DFT results

BaLa₂ZnO₅ in #140, (111) facet
functional: r²SCAN+rVV10
surface energy σ: 1.21 J/m^2

Ta₂Ge in #140, (112) facet
functional: r2SCAN
surface energy σ: 1.98 J/m^2